Calculations on the CdBr2(0001) [4H polytype]/MoSe2(0001) interface with r2SCAN+rVV10 yield an ideal work of separation of 0.244 J/m2, a closest atomic contact across the interface of 3.64 Å and an interfacial dipole of -0.0517 eV.
With r2SCAN+rVV10, we obtain for I41/amd TaBO4(110) on P-31m SrSb2O6(11-20) an ideal work of separation of 1.75 J/m2, a closest atomic contact across the interface of 1.90 Å and an interfacial dipole of 1.05 eV.
With r2SCAN+rVV10, we obtain for the Sn(101)/La10Si8O3(10-10) interface, lattice match 2 an ideal work of separation of 1.69 J/m2, a closest atomic contact across the interface of 2.61 Å and a CPD of 1.69 eV.
With r2SCAN+rVV10, we obtain for the Au(111)/MgCN2(01-12) interface (remark: this method failed a lab check: work of separation) an ideal work of separation of 0.606 J/m2.
Calculations on P21/m HfSe3(101) on I-42m Cu2HgSiTe4(103) with r2SCAN+rVV10 yield an ideal work of separation of 0.333 J/m2, a closest atomic contact across the interface of 2.31 Å and an interfacial dipole of 0.0810 eV.
With r2SCAN+rVV10, we obtain for the Pt(110)/AlP(110) interface (remark: this method failed a lab check: work of separation) an ideal work of separation of 3.48 J/m2.
Calculations on the A15 W(100)/Ta2Si(101) interface with r2SCAN+rVV10 yield an ideal work of separation of 5.44 J/m2, a closest atomic contact across the interface of 2.45 Å and a CPD of 1.14 eV.
With r2SCAN+rVV10, we obtain for the PtCoO2(0001)/ZrGe2(021) interface an ideal work of separation of 4.90 J/m2, a closest atomic contact across the interface of 2.29 Å and a CPD of 0.329 eV.
With r2SCAN+rVV10, we obtain for Cmcm Al2TiO5(010) on F-43m AlAs(110) an ideal work of separation of 0.601 J/m2, a closest atomic contact across the interface of 1.81 Å and an interfacial dipole of 0.185 eV.
With r2SCAN+rVV10, we obtain for the Si3Ge(110) [diamond structure (100)]/WSe2(0001) interface, lattice match 2 an ideal work of separation of 0.336 J/m2, a closest atomic contact across the interface of 2.65 Å and an interfacial dipole of 0.614 eV.
Calculations on the hexagonal MoTe2(0001)/BaTiF6(11-20) interface with r2SCAN+rVV10 yield an ideal work of separation of 0.213 J/m2, a closest atomic contact across the interface of 3.14 Å and an interfacial dipole of -0.0320 eV.
With r2SCAN+rVV10, we obtain for the Tb2O2Te(101)/BaZnO2(10-10) interface an ideal work of separation of 1.68 J/m2, a closest atomic contact across the interface of 2.32 Å and an interfacial dipole of -0.358 eV.